Simulation summary

[DFT-r2SCAN] B8 Sn2 Ti5 in P-6m2: rigidity modulus = 157 GPa, Young's modulus E = 366 GPa